Computed values

Formula, System, Method, "E_B(Ir 4f7/2) (E_F = 0, calibrated to one experimental line) [eV]", XPS chemical shift of Ir 4f7/2 from the substrate component [eV], Ir 4f7/2 initial-state shift vs. the substrate line [eV], "Ir 4f7/2 XPS shift due to final-state effects, measured from the substrate's own peak [eV]"
"Ir(111), with a quarter layer of O in fcc hollows (2×2)", "surface Ir atom (bonded to 9 Ir, and to O of the adsorbate; 1.2 Å below the adsorbate-free surface's top heavy atom) beside intact adsorbed H2O, coverage 0.98 per nm²", r2SCAN ΔSCF on r2SCAN+rVV10 geometries, 60.45, -0.36, -0.38, 0.02